Calculated properties

r2SCAN+rVV10 gives a substrate-free HfO2 film with a thickness of 4 cation layers, cut parallel to the (101) plane of the polar Pca21 crystal (polar along c, added OH⁻/H⁺ ion pairs at 1 per 36 Å² cell, anion on the positive face and cation on the negative) (remark: not checked against measurements; the bare film is only metastable; sensitive to the arrangement of H) a change in ionisation energy from the bare film (from the bulk band edge, mean of both faces) of 0.02 eV.
one-shot HSE06 on r2SCAN+rVV10 orbitals and geometries gives a free-standing (011) film of 8 cation layers cut from polar orthorhombic (Pca21) Hf0.5Zr0.5O2 (polar axis c, Hf and Zr in alternate planes, 1×2 cell, with 1 × (OH⁻ added on the positive face and H⁺ added on the negative face) per 75 Å² cell) (remark: not checked against measurements; the bare film is only metastable; sensitive to the arrangement of H) a change in ionisation energy from the bare film (from the bulk band edge, mean of both faces) of 0.38 eV.